{"formula": "NbSeBr3", "sg": "P2/c", "case": "holes in the valence band", "xc": "HSE06+SOC", "(PF/τ)_max (300 K) [×10¹⁰ W/(m K² s)]": 5.0, "(PF/τ)_max (600 K) [×10¹⁰ W/(m K² s)]": 7.5, "(PF/τ)_max (900 K) [×10¹⁰ W/(m K² s)]": 7.1}
{"formula": "monoclinic Nb2SrO6", "case": "at a temperature of 600 K", "xc": "r²SCAN", "frequency below which phonons contribute 50% of κL [cm^-1]": 68, "frequency below which phonons contribute 90% of κL [cm^-1]": 245}
{"formula": "LiLa2HO3", "sg": "Immm", "expt.": "density 6.4 g/cm³ (orthorhombic, approximate value)", "xc": "r²SCAN", "E above hull [meV per atom]": 0.0, "cohesive energy Ec [eV atom⁻¹]": 5.69, "calculated density [g/cm^3]": 6.38}
{"formula": "CdTe", "sg": "P6_422", "expt.": "CdTe (F-43m): formation enthalpy -102.6 kJ/mol (298 K)", "xc": "r²SCAN+rVV10", "formation energy per atom [eV atom⁻¹]": -0.4}